Simulation summary

We ran SCAN+rVV10 on Lu substituting for Nb in InNbO4 (P2/c) (1 in 4) and found that its net spin moment of the cell is 2 μB and its largest spin moment on one atom is 0.603 μB. We ran rMS-RPBEl on the (10-10) surface plane of Co2La6Rh (P-31m, #162) (12.1-Å-thick slab) and found that its density of states within about 0.2 eV of the Fermi level is 1.083 states/eV per atom. We ran PBEsol on W at the Mg position (W(Mg)) in pseudobrookite MgO5Ti2 (substituted fraction x = 1/6) and found that its substitution energy is 4.8 eV. We ran HSE06 on As substituting for O in a sheet of OsTlOCl4 (1 in 4) and found that its density of states within about 0.4 eV of the Fermi level is 0.320 states/eV per atom. We ran PET-MAD-S 1.6 (machine-learned potential) on the (100) surface plane of NbRh (Pmma, #51) (20.4-Å-thick slab) and found that its surface energy is 2.2 J/m2. We ran HSE06@PBE on pyrite-type Se2Zn and found that its calculated band gap is 1.6 eV. When Sb at the Hf position (Sb(Hf)) (15-fold site) in Hf5Si3 (P63/mcm, #193) (substituted fraction x = 1/20) is calculated with AM05, the density of states within about 0.4 eV of the Fermi level is 0.572 states/eV per atom. We ran PBEsol on a neutral Mg antisite on the Y site (Mg(Y)) in MgNY3 (Pm-3m, #221) (40-site supercell, all Δμ = 0 relative to the elemental phases) and found that its defect formation energy is 0.9 eV. When Mn at the Ni position (Mn(Ni)) in MgNNiRh2 (P4/mmm, #123) (substituted fraction x = 1/6) is calculated with MACE-MPA-0 (machine-learned potential), the substitution energy is -0.5 eV. When a thin film exposing the (100) face of CoIr2Ru (t_film ≈ 8 Å, surface ∥ parent {110}_tet) is calculated with HSE06 (remark: doubtful), the work function is 5.1 eV. When the (100) surface plane of CsGdTe4 (P4/nbm, #125) (13.5-Å-thick slab) is calculated with HISS, the largest spin moment on one atom is 7.098 μB. When the (100) surface plane of CoLaSb2 (P4/nmm, #129) (10.9-Å-thick slab) is calculated with PBEsol+DMFT, the largest lasting moment of a d shell in the paramagnet is 0.668 μB, the largest instantaneous moment of a d shell is 1.491 μB and the mass enhancement of the quasiparticles is 1.773. When RbScHgF6 (P312) is calculated with HSE06 (remark: doubtful), the lattice constant c is 5.830 Å. We ran vdW-DF2 on the (10-10) surface of La2Cu3Al (P63/mmc) (14.4 Å film) (remark: doubtful: it includes the strain energy of another functional's geometry) and found that its surface energy is 0.9 J/m2. When the (100) surface plane of Cd2SSe4Zn3 (C2, #5) (18.2-Å-thick slab) is calculated with PBEsol, the surface energy is 0.7 J/m2. When the (100) surface plane of Ni2PdTi2 (P4/mbm, #127) (6.7-Å-thick slab) is calculated with r²SCAN, the work function is 3.9 eV. We ran r2SCAN+rVV10 on the (10-10) surface plane of IrRu (P-3m1, #164) (4.7-Å-thick slab) and found that its density of states within about 0.2 eV of the Fermi level is 1.020 states/eV per atom. When the (110) surface plane of CuHfTi (P4/nmm, #129) (10.8-Å-thick slab) is calculated with LDA, the calculated band gap is 0.0 eV. We ran MACE-MPA-0 (machine-learned potential) on C5HfTa2TiV (Pm, #6) and found that its bulk modulus is 303 GPa. We ran r²SCAN on Zn at the Pt position (Zn(Pt)) in Cu3Au-type Pt3Sn (substituted fraction x = 1/24) and found that its lattice constant a is 4.024 Å, its mean distance from the doped site to its 12 nearest neighbours is 2.816 Å and its change in volume per atom is -0.079 %. When Sn at the Bi position (Sn(Bi)) in Bi2Cu2InO4Se2 (I4/mmm, #139) (substituted fraction x = 1/8) is calculated with r2SCAN+rVV10, the lattice constant a is 3.793 Å, the lattice constant c is 24.50 Å, the mean distance from the doped site to its 4 nearest neighbours is 2.131 Å and the change in volume per atom is -0.775 %. We ran PBEsol on a neutral missing P atom (v(P)) (site 1 of 3) in As5Ga8P3 (Cm, #8) (supercell size: 32 atoms) (remark: doubtful) and found that its net spin moment of the cell is 0.325 μB and its largest spin moment on one atom is 0.039 μB. When a neutral La vacancy in La2Cu3PtGe4 (P-4m2) (30-atom cell, from the pure elements) is calculated with r2SCAN+D3(BJ), the defect formation energy is 5.1 eV. We ran PET-OMat-S (machine-learned potential) on CoMo5Nb6 (Immm, #71) and found that its energy of formation is -0.1 eV/atom. We ran r²SCAN on the (100) surface plane of AcN4VZn2 (I-42m, #121) (5.3-Å-thick slab) and found that its ionization energy is 4.7 eV. When In2SbTi5 (I4/mmm, #139) is calculated with PBEsol (remark: without LO-TO splitting), the top optical phonon is 262 cm-1. When the (110) surface plane of Nb2RuTe4 (C2/m, #12) (10.6-Å-thick slab) is calculated with r²SCAN, the density of states within about 0.2 eV of the Fermi level is 0.289 states/eV per atom. We ran HISS on the (11-20) surface plane of GaGeY (P3m1, #156) (6.2-Å-thick slab) (remark: doubtful: it includes the strain energy of another functional's geometry) and found that its surface energy is 1.0 J/m2. We ran HISS on a neutral interstitial O atom (O(i)) in TaTiW2 (F-43m, #216) (supercell size: 32 atoms) and found that its density of states within about 0.4 eV of the Fermi level is 0.715 states/eV per atom. When a neutral missing Ge atom (v(Ge)) in BaGe2IrPt (I-4m2, #119) (25-site supercell, all Δμ = 0 relative to the elemental phases) is calculated with r²SCAN, the defect formation energy is 1.7 eV. We ran PBEsol on the (100) surface of Li2PtF6 (P42/mnm) (4.6 Å film) and found that its ionization energy is 8.1 eV. We ran PBEsol on InPd6W (P4/mmm, #123) and found that its volume is 15 Å³/atom.